Computed values

compound  system  functional  remark  ¹⁴N Fermi contact hyperfine constant [MHz]  ¹⁴N dipolar HFCC A$_{dip}$ (A∥ = A$_{iso}$ + 2A_dip) [MHz]
beta-silicon nitride  $\mathrm{V_{N}}$-$\mathrm{Al_{Si}}$ associate, charge +1, spin 1/2, on the N site with 3 Si at a mean 1.73 Å, about Cs symmetry, nucleus: N with 3 Si at 1.69 to 1.76 Å, 1.69 Å from the atom with the most spin, mean of 2 alike, the lower in isotropic coupling's size of 2 such  r2SCAN on HSE06 geometries  this charge is never the stable one; in a test radical the isotropic part was over 25% off the all-electron value  6.27  1.51